DFT results

Compound & Symmetry & Method & Result \\
\hline
Ag(AsF6)2 & P-1 & HSE06 & calculated minimum vertical gap between the valence and conduction bands 2.99 eV \\
Ta$_2$FeCoRh$_2$Zn$_2$ & P$\bar{4}$m2, No. 115 & r2SCAN & unsigned quadrupole coupling constant (QCC) of Zn 1.26 MHz; highest NQR transition frequency for Zn 0.377 MHz \\
WFeSi & Pnma, No. 62 & r2SCAN & bare plasma frequency ω$_{pl}$ 2.82 eV; r.m.s. Fermi speed 2.36 ×10⁵ m/s; resistivity–mean free path product (ρλ) 15.9 ×10⁻¹⁶ Ω m²; ħω_p,min 2.14 eV; largest principal plasma frequency 3.34 eV; figure of merit ρλ along the optimal transport axis 11.9 ×10⁻¹⁶ Ω m² \\
InBrF$_2$ & C2/m, No. 12 & r²SCAN+rVV10 & m$_h$* (DOS) 7.4 m₀; effective density of states in the valence band at 300 K 5.1e+20 cm⁻³; splitting of the top two valence bands 0.05 eV \\
TiTaWAl & P4mm, No. 99 & r2SCAN & formation energy per atom -0.25 eV/atom \\
Sc4PtAgAu2 & R-3m & r2SCAN & elastic constant C$_{11}$ 172 GPa; elastic constant C$_{12}$ 94.6 GPa; elastic constant C$_{13}$ 78.7 GPa; elastic constant C$_{33}$ 182 GPa; elastic constant C$_{44}$ 31.8 GPa; elastic constant C$_{14}$ -4.9 GPa \\
UCdBi$_2$ & P4/mmm, No. 123 & r²SCAN+rVV10 & reflectance (λ = 450 nm) 50 %; reflectance (λ = 550 nm) 53 %; reflectance (λ = 633 nm) 58 %; reflectance (λ = 650 nm) 59 % \\
BaRuSb$_2$ & Cmcm, No. 63 & r²SCAN+rVV10 & calculated E$_g$ (with SOC) 0.00 eV \\
Ba3As2O & Pbam & r²SCAN+rVV10 & first-neighbor distance r(As–As) 2.48 Å; closest Ba–O contact distance 2.55 Å \\
beta-SrCN$_2$ & R$\bar{3}$m, No. 166 & r2SCAN & effective mass of electrons 0.59 m₀ \\
La$_4$Ni$_3$Ir & Pmm2, No. 25 & r2SCAN & resistivity–mean free path product along the worst axis 24.9 ×10⁻¹⁶ Ω m² \\
Au$_4$InSi & P$\bar{1}$, No. 2 & r2SCAN & closest Au–Si contact distance 2.45 Å; closest Au–In contact distance 2.79 Å \\
K$_2$SrV$_4$O$_{12}$ & P4/nbm, No. 125 & r2SCAN & ratio of bulk modulus to shear modulus 1.78; longitudinal acoustic velocity 5.08 km s⁻¹; shear sound velocity 2.88 km s⁻¹; average speed of sound 3.20 km s⁻¹; Debye temperature 373 K; glass limit of κ$_{lat}$ 0.92 W/mK \\
Sr$_2$MnMoN$_4$ & Pmmn, No. 59 & r2SCAN & net spin moment 0.00 μB/atom \\
NbPd$_6$Te & P4/mmm, No. 123 & r2SCAN & 4d-projected local density of states at the Fermi level per eV per niobium atom 0.65; 4d-projected local density of states at the Fermi level per eV per palladium atom 0.28; 5s-projected local density of states at the Fermi level per eV per tellurium atom 0.058; 5p-projected local density of states at the Fermi level per eV per tellurium atom 0.75 \\
Er3AlC & Pm-3m & r2SCAN & interband part of Im ε(ω) at a photon energy of 3 eV 20; interband part of Im ε(ω) at a photon energy of 5 eV 5.5 \\